Simulation summary

At the SOGGA level, tetragonal ZrCuGeAs (space group P4/nmm) shows a volume per atom of 16.0 Å³/atom.